First-principles data

Task: estimate the r2SCAN+rVV10 result for AsP5 [Cm].
Answer: bulk elastic modulus 32 GPa

Q: What does r2SCAN meta-GGA give for PdPtIn2 [Fm-3m, cubic]?
A: The bulk elastic modulus is 148 GPa.

Q: What does r2SCAN meta-GGA give for Sr3EuRhO6 [R-3c]?
A: The bulk elastic modulus is 115 GPa.

Q: What does r2SCAN+U give for ZnTiV(PO4)3 [Cc, monoclinic]?
A: The bulk elastic modulus is 146 GPa.

Q: What does r2SCAN meta-GGA give for potassium hexahydroxostannate [R-3, rhombohedral]?
A: The bulk elastic modulus is 39 GPa.

Task: estimate the r2SCAN+rVV10 result for BaBiCuSe3 [P2_1/m, monoclinic].
Answer: bulk elastic modulus 46 GPa

Task: estimate the r2SCAN meta-GGA result for La2Ni4GaGe3 [P-4m2, tetragonal].
Answer: bulk elastic modulus 119 GPa

Q: What does r2SCAN meta-GGA give for ZrRu5Ga4 [P4/mmm, tetragonal]?
A: The bulk elastic modulus is 214 GPa.

Task: estimate the r2SCAN meta-GGA result for SrBi4Si3O13 [P6_3, hexagonal].
Answer: bulk elastic modulus 77 GPa

Task: estimate the r2SCAN meta-GGA result for SrMnPF [P4/nmm, tetragonal].
Answer: bulk elastic modulus 63 GPa

Task: estimate the r2SCAN meta-GGA result for Y2MgIn3 [Fmmm, orthorhombic].
Answer: bulk elastic modulus 62 GPa

Q: What does r2SCAN meta-GGA give for TmCo4B4 [P42/nmc]?
A: The bulk elastic modulus is 241 GPa.

Task: estimate the r2SCAN meta-GGA result for Mg4TiIn5 [P4/mmm, tetragonal].
Answer: bulk elastic modulus 55 GPa

Task: estimate the r2SCAN+rVV10 result for Ba2N2Se [C2/c].
Answer: bulk elastic modulus 45 GPa

Q: What does r2SCAN+rVV10 give for Ba2Bi2O2Te3 [C2/m, monoclinic]?
A: The bulk elastic modulus is 37 GPa.

Q: What does r2SCAN+rVV10 give for C4H2CsN3O4 [P2_1/c, monoclinic]?
A: The bulk elastic modulus is 22 GPa.

Task: estimate the r2SCAN meta-GGA result for Sm2Mo3O12 [C2/c].
Answer: bulk elastic modulus 76 GPa

Q: What does r2SCAN meta-GGA give for silicon(IV) sulfide [I2_12_12_1, orthorhombic]?
A: The bulk elastic modulus is 36 GPa.

Q: What does r2SCAN meta-GGA give for Zr2Se3 [P2_1/m, monoclinic]?
A: The bulk elastic modulus is 56 GPa.

Task: estimate the r2SCAN meta-GGA result for K3Cu3P2 [R-3m, rhombohedral].
Answer: bulk elastic modulus 30 GPa

Task: estimate the r2SCAN meta-GGA result for DyRhIn [P-62m, hexagonal].
Answer: bulk elastic modulus 109 GPa

Task: estimate the r2SCAN meta-GGA result for Mo2Pt9Zn [P4/mmm, tetragonal].
Answer: bulk elastic modulus 258 GPa

Task: estimate the r2SCAN meta-GGA result for Cu5Al4 [I4/mmm, tetragonal].
Answer: bulk elastic modulus 133 GPa

Task: estimate the r2SCAN meta-GGA result for TaNi2B4 [Immm, orthorhombic].
Answer: bulk elastic modulus 285 GPa